First-principles data

harmonic transition-state theory on optB88-vdW//rev-vdW-DF2 predicts that the reaction MoCp(CO)2(NO)* → MoCp(CO)(NO)* + CO* on Mo(110) precovered with 9.1 CO per nm² (A = 1.75 nm²) (remark: the same calculation in rev-vdW-DF2 missed its lab check on clean surfaces' barriers; the barrier may be too high, as the path starts above the reactants' lowest state; any barrier to entering the layer is left out; may be too fast, as any rise to the separated fragments isn't counted) has a log10 of the reactive sticking probability at 300 °C, assuming no blocking by the layer of 0.0.
HSE06 on r2SCAN geometries predicts that an O atom (bonded to 1 In and 2 Ga at 1.83 to 2.16 Å) in a-InGaZnO (In:Ga:Zn = 2:3:1) (pristine structure from quench run 5) (remark: such values missed their lab check; a learned potential made the glass) has a ¹⁷O quadrupolar coupling constant C_Q of 4.72 MHz.
DFT-r2SCAN predicts that a pair made of a Ga monovacancy and H at an interstitial site in zinc-blende gallium antimonide (charge -2, C3v symmetry, local vibrational mode: the highest of 2, mainly a stretch of Sb-H) has a wave number within the harmonic approximation of 1913 cm-1, an ω_harm (64-site cell, 1 k-point) of 1868 cm-1 and a harmonic frequency with the defect's H replaced by D of 1359 cm-1.
harmonic transition-state theory on optB88-vdW//rev-vdW-DF2 predicts that the reaction Pt(CH3)2(CO)2* → Pt(CH2)(CH3)(CO)2* + H* on Si-terminated PtSi(011) (axes b < a < c) precovered with 3.8 N(CH3)2 per nm² (1.58 nm² cell) (remark: the same calculation in rev-vdW-DF2 missed its lab check on clean surfaces' barriers; may be too fast, as any rise to the separated fragments isn't counted) has a base-10 logarithm of the forward reaction rate constant in s⁻¹ at 200 °C of 0.2, a base-10 logarithm of the forward reaction rate constant in s⁻¹ at 300 °C of 2.5, a base-10 logarithm of the forward reaction rate constant in s⁻¹ at 400 °C of 4.1 and a log10 of the reactive sticking probability at 300 °C, assuming no blocking by the layer of -9.8.
HSE06 on r2SCAN geometries gives Mn substituting for Si at the interstitial-type Frank partial in silicon (Si) in No. 227 (Burgers vector 1/3⟨111⟩, line along ⟨110⟩, fault plane (111), core structure: 5/7 ring, with every atom fourfold, one defect per 15.4 Å of line) (remark: the same calculation in r2SCAN missed its lab check) a defect–dislocation binding energy for q = 0, positive for attraction of 2.14 eV and a defect–dislocation binding energy for q = -1, positive for attraction of 2.07 eV.
r2SCAN+rVV10 gives a bilayer of GaSe-type Ga2SSe (S-Ga-Ga-Se from the bottom) on SnS2 with its upper layer shifted 7/12 of the cell's long diagonal from AbC CaaC stacking (bottom-to-top lettering, capital letters mark anions, one common strained lattice for all layers, AbC AbbA registry at 1/3) (remark: not checked against measurements) an energy relative to AbC AbbA stacking of 7.85 meV per unit cell, an interlayer separation measured between the facing planes of atoms of 3.188 Å and an electrostatic potential offset between vacuum plateaus (top minus bottom) of 246.3 mV.
r2SCAN on HSE06 geometries gives a pair made of S incorporated on the N sublattice and Ti incorporated on the Al sublattice in wurtzite aluminum nitride in No. 186 (charge +1, spin 1/2, about Cs symmetry, nucleus: N with 3 Al at 1.88 to 1.91 Å and 1 Ti at 1.91 Å, 1.91 Å from the atom with the most spin) an e²Qq/h (¹⁴N) of -1.15 MHz and a spin density integrated over the atom's Voronoi cell of -0.014 electrons.
LC-ωPBE-D3(BJ)/SMD//B3LYP-D4 gives the aqueous cleavage of the Si-O bond of SiF-O at a corner of the prism Si6O9, on the edge between its two triangles, whose other corners bear H (a cluster model of SiO2) by water (3 further explicit waters, in pure water, associative path) (remark: this method missed its lab check) a G_rel of the 3rd intermediate (adduct, T = 25 °C, zero at isolated reactants) of 56.9 kJ/mol, a ΔG(TS4) vs. separated reactants (Si–O cleavage, 25 °C) of 59.8 kJ/mol and a free energy of the product complex with respect to the isolated reactants at 25 °C of 12.2 kJ/mol.
transition-state theory on PBEsol with r2SCAN+rVV10's prefactor predicts that a single Na adatom on monolayer MoS2 (remark: the same calculation in r2SCAN+rVV10 missed its lab check on barriers; only a scale, as the barrier is under 3 kT) has a hopping rate per path in the easiest direction at 25 °C of 1.5e+11 s⁻¹, a hopping rate per path in the easiest direction at 100 °C of 2.6e+11 s⁻¹, a hopping rate per path in the easiest direction at 250 °C of 4.9e+11 s⁻¹ and a hopping rate per path in the easiest direction at 400 °C of 7.1e+11 s⁻¹.
rev-vdW-DF2 gives a supported Nb_3 cluster on bare m-HfO2(-111) (unreacted on the surface) (remark: the same calculation in r2SCAN+rVV10 missed its lab check; the heaped form may be barely stable, or a saddle) an energy of the non-flat (heaped or upright) geometry referenced to the flat-lying geometry of 1.94 eV.
HSE06 on r2SCAN geometries gives an O atom (bonded to 2 Ga and 1 Zn; 3.68 Å from the defect) at an O vacancy (charge +2; the missing O was bonded to 1 Ga and 3 Zn; nearest metals Zn at 2.2 Å, Zn at 2.4 Å, Zn at 2.8 Å, Ga at 2.9 Å and Ga at 3.1 Å) in amorphous gallium zinc oxide with an atomic Ga:Zn ratio of 1:5 (remark: such values missed their lab check; a learned potential made the glass; includes a lasting rearrangement of the glass) a ¹⁷O quadrupolar coupling constant C_Q of 5.64 MHz.
G0W0@ωB97X-D3(BJ)//ωB97X-D3(BJ) gives gaseous TiH2 (name: titanium dihydride) (remark: not checked against measurements) a BE of occupied level 1 (levels counted from the highest, degeneracies grouped) of 7.7 eV, a BE of occupied level 2 (levels counted from the highest, degeneracies grouped) of 8.7 eV, a BE of occupied level 3 (levels counted from the highest, degeneracies grouped) of 9.6 eV, a BE of occupied level 4 (levels counted from the highest, degeneracies grouped) of 9.6 eV, a BE of occupied level 5 (levels counted from the highest, degeneracies grouped) of 10.6 eV and a BE of occupied level 6 (levels counted from the highest, degeneracies grouped) of 10.8 eV.
LC-ωPBE-D3(BJ)/SMD//B3LYP-D4 with no outer waters predicts that the aqueous conversion of [Sn(NH3)(OH)(H2O)2]⁺ (distorted seesaw, singlet) to [Sn(NH3)(OH)(H2O)3]⁺ (square pyramidal, singlet) (water in the balanced reaction taken as liquid) (remark: not checked against measurements) has a ΔG° at 25 °C of 18.3 kJ/mol.
LAK on r2SCAN geometries gives an O atom (bonded to 2 In and 1 Ga; 3.54 Å from the defect) at an O vacancy holding two H (charge +2; as one H on metal and a hydroxyl; the missing O was bonded to 1 In and 2 Ga; nearest metals Ga at 1.8 Å, Ga at 1.9 Å, In at 2.5 Å, Ga at 3.2 Å and Ga at 3.6 Å) in amorphous indium gallium oxide with an atomic In:Ga ratio of 1:5 (remark: such values missed their lab check; a learned potential made the glass) a ¹⁷O quadrupolar coupling constant C_Q of 5.67 MHz.
DD-RSH-CAM predicts that Mo incorporated on the Ga sublattice in luzonite-type Ga0.75Al0.25As (chemically ordered alloy) (remark: less sure for a partly filled d or f shell) has an ε(+/0) − Ev of 0.84 eV, an Ec − ε(+/0) of 1.05 eV, an ε(0/-) − Ev of 1.42 eV and an Ec − ε(0/-) of 0.47 eV.
LAK on r2SCAN geometries gives an O atom (of a hydroxyl; neighbours In at 2.19 Å (which has 6 O), In at 2.26 Å (7 O), In at 2.26 Å (5 O); H at 0.977 Å; 0.98 Å from the defect) at interstitial H (charge -1; as a hydroxyl; nearest metals In at 2.4 Å, Ga at 2.6 Å, In at 2.6 Å, In at 2.7 Å and In at 2.8 Å) in amorphous indium gallium oxide with an atomic In:Ga ratio of 3:1 (remark: such values missed their lab check; a learned potential made the glass; it may ionize in a larger cell; metals trap two of the electrons, and in HSE06 such forms are almost never as stable as charge +1) a ¹⁷O quadrupolar coupling constant C_Q of -5.59 MHz and an electric field gradient asymmetry parameter of 0.62.
RPBE on rescaled r2SCAN geometries gives He trapped at a vacancy of Co in CoSi in P213 (He next to 7 Si and 6 Co, including the vacancy's formation, He taken from He gas, removed Co referred to the pure element) (remark: not checked against measurements) a solution energy E_sol excluding zero-point energy of 3.59 eV and a heat of solution with the ZPE correction calculated in r2SCAN of 3.71 eV.
DFT (LDA) predicts that tetragonal-phase ZrO2 with space group P42/nmc (εxx = εyy = -1% referred to the polar phase's (101) plane, this phase's own lowest-energy orientation) (remark: the same calculation in r2SCAN+rVV10 missed its lab check) has a ΔE relative to the polar Pca2_1 film of 10.1 meV per formula unit.
LAK on r2SCAN geometries predicts that an O vacancy holding one H (charge 0; with one electron trapped on metals) in a-InGaZnO (In:Ga:Zn = 3:1:1) (remark: not checked against measurements; a learned potential made the glass; such forms are almost never the stable ones; most sites may ionize in a larger cell; some sites aren't minima in HSE06; some sites have a separate and much higher structure than the next lower charge's) has a SD of the complete ESR hyperfine pattern from In, Ga and H (12-site average) of 317.6 mT, a σ of the entire EPR pattern (In, Ga and H hfs), min of 12 sites of 106.2 mT, a total In, Ga and H hyperfine broadening of the ESR signal (1σ), highest of 12 sites of 506.1 mT and a 1σ variation in the total rms hyperfine broadening of the ESR spectrum by In, Ga and H nuclei over 12 sites of 155.8 mT.
r2SCAN on r2SCAN+rVV10 geometries gives the reaction Zn-O + H2 → Zn-H + H-O of one molecule with one Zn-O bond in a-ZnSnO3 (one site chosen for a low-lying TS, bond length 2 Å, attacked Zn neighbors: 4 O, leaving O neighbors: 1 Zn + 2 Sn, angles to the bond: 102°, 117°) (remark: not checked against measurements; a learned potential made the glass; other bonds change too; the search is unsure in glasses with a metal) a reactant complex energy with respect to the isolated molecule and the empty glass of 0.67 eV.
RPBE//r2SCAN+rVV10 gives the removal of one surface atom as SiCl4(g) on α-quartz SiO2(0001) with 9.7 geminal silanols per nm², after replacing 6.3 OH per nm² by Cl (1.44 nm² cell) (remark: not checked against measurements; a rebuilt layer, which a real surface needn't reach; an upper bound) an E_removal (easiest site found, any ligands from the surface) of 0.33 eV.
DFT-r2SCAN predicts that P at an Ta site in a-Ta50C25N25 (sample mean, one value per site) (remark: a learned potential made the glass) has a QB(P) of -0.08 e, a QTAIM atomic volume of P of 16.0 Å^3, a local magnetic moment of P of 0 μ_B and a shortest P–X distance (X = any atom) of 1.94 Å.
DFT-r2SCAN predicts that an O atom (bonded to 2 In and 2 Zn; 3.04 Å from the defect) at interstitial H (charge +1; as a hydroxyl; nearest metals Zn at 2.4 Å, Zn at 2.5 Å, Zn at 2.6 Å, In at 2.7 Å and Zn at 3.0 Å) in amorphous In-Zn oxide (In:Zn = 1:2) (remark: such values missed their lab check; a learned potential made the glass) has a ¹⁷O quadrupolar coupling constant C_Q of -3.24 MHz and an electric field gradient asymmetry parameter of 0.55.
rev-vdW-DF2//r2SCAN+rVV10 predicts that the etch step (*N)(*O)2Si(NH2) + HCl(g) → (*O)2SiCl(NH2) + *NH (HCl breaking the Si-N back bond) on amorphous Si2N2O with NH2, OH and NH surface densities of 1.7, 3.4 and 3.4 nm⁻², respectively (fourfold-coordinated Si, initially 1.63/1.64 Å from its O neighbors and 1.71/1.72 Å from its N neighbors, 1.72 Å bond dissociates, 1.18 nm² simulation cell) (remark: not checked against measurements; a proton is already shared or passed in the adsorbed state; one patch of a glass that a learned potential made; one site of one small amorphous model; the surface is metastable, as it has a lower form) has an adsorption energy E_ads before reaction (negative = exothermic) of -0.79 eV.
DFT-r2SCAN gives ScN in Fm-3m (in tension along [100], other stresses relaxed) (remark: past the first instability in r2SCAN) a lowest normal-mode frequency of a small supercell at tensile strain ε = 5% (centre-of-mass translations omitted, negative for an unstable mode) of -1.95 THz, a lowest normal-mode frequency of a small supercell at tensile strain ε = 10% (centre-of-mass translations omitted, negative for an unstable mode) of -6.33 THz and a lowest normal-mode frequency of a small supercell at tensile strain ε = 15% (centre-of-mass translations omitted, negative for an unstable mode) of -8.38 THz.
B3LYP-D4/C-PCM with 12 explicit outer waters gives the [Ce(C2H7O7P2)(H2O)7]3+ cation in aqueous media (tricapped trigonal prismatic, singlet, ligand bound by 2 phosphoryl O, protonated at alcohol O and phosphoryl O ×3; ligand, in any protonation state: 1-hydroxyethane-1,1-diphosphonate) an average Ce–O(phosphoryl) bond length of 2.266 Å, a Ce–water bond distance (avg.) of 2.509 Å, a number of H-bonds donated by the solute to the outer waters of 13 and a number of H-bonds accepted by the solute from the outer waters of 2.
ωB97M-V/C-PCM//B3LYP-D4 predicts that water attack on cluster-modeled ZrO2 (Zr(OH)3-OZr(OH)3) with Zr-O bond rupture in aqueous solution (hydrolysis route, +1 explicit H2O, neat water) (remark: this method missed its lab check; includes the metal's uptake of water; the metal may hold too few waters; forms with a further bridge, which can be much lower, were left out) has a reactant-complex free energy at 25 °C, referenced to the free reactants of -49.9 kJ/mol, a free energy change from the separate reactants to the Zr-O bond-breaking transition state at 25 °C of 1.4 kJ/mol and a free energy of the product complex with respect to the isolated reactants at 25 °C of 4.7 kJ/mol.
optB88-vdW//rev-vdW-DF2 gives the TiSi2(111) surface reaction TiF4* → TiF3* + F* (C54 structure, Si-terminated slab, 5.9 at./nm² of preadsorbed I) (A = 1.36 nm²) (remark: the same calculation in rev-vdW-DF2 missed its lab check on clean surfaces' barriers; the layer has a lower arrangement that the search missed; the surface itself rearranges; a lower path, on which other bonds change too, may exist; DFT didn't follow the whole path) an activation energy from the adsorbed reactant of 1.78 eV, an ETS relative to the gas-phase reactant of 1.37 eV and a change in apparent activation energy relative to the clean surface, both measured from the gas phase of 1.56 eV.
DFT-r2SCAN predicts that Au on Si's site in 4H-SiC in P63mc (4H polytype, charge -3, on the Si site with 4 C at 1.89 to 1.90 Å) (remark: such values missed their lab check) has an initial-state ΔEB(C 1s) w.r.t. perfect crystal (avg. of 3 atoms at r = 2.2 Å from defect center, lower-valued of 2 site types at this r) of -2.11 eV and a C 1s BE shift vs. defect-free bulk in the initial-state approximation (single atom 2.2 Å from the defect centre, higher-valued of 2 environments at this distance) of -2.00 eV.
DFT-r2SCAN predicts that an O atom (bonded to 2 In and 1 Ga; 2.67 Å from the defect) at interstitial H (charge +1; as a hydroxyl; nearest metals In at 2.5 Å, In at 2.7 Å, Ga at 2.7 Å, In at 2.7 Å and In at 2.9 Å) in amorphous In-Ga oxide (In:Ga = 2:1) (remark: such values missed their lab check; a learned potential made the glass) has a ¹⁷O quadrupolar coupling constant C_Q of 5.29 MHz and an electric field gradient asymmetry parameter of 0.68.
r2SCAN with a full core hole predicts that an O atom (neighbours Ga at 1.89 Å (which has 4 O), Ga at 1.90 Å (5 O), In at 2.33 Å (6 O), In at 2.48 Å (6 O)) in a-InGaZnO (In:Ga:Zn = 2:1:2) (undefected host, quenched structure no. 7, broadening width 1 eV, energies corrected to reproduce the experimental peak in ZnO) (remark: such values missed their lab check; a learned potential made the glass) has an O K-edge absorption onset at a cross section of 0.25 Mb of 532.56 eV, a normalized first moment of the O K-edge XAS spectrum over 528–548 eV of 538.32 eV, an energy of the 1st of 2 peaks in the oxygen K-edge X-ray absorption spectrum of 534.5 eV and a hν at the 2nd of 2 O K-edge absorption maxima of 537.7 eV.
optB88-vdW//rev-vdW-DF2 gives the reaction Cu(hfac)(cod)* → Cu(cod)* + hfac* on Al-terminated θ-CuAl2(001) precovered with 3.8 CH3 per nm² (1.83 nm² cell, cod: 1,5-cyclooctadiene, hfac: hexafluoroacetylacetonate) (remark: the same calculation in rev-vdW-DF2 missed its lab check on clean surfaces' barriers; the surface itself rearranges; the search may have missed a lower arrangement of the layer) an ETS relative to the gas-phase reactant of -3.44 eV.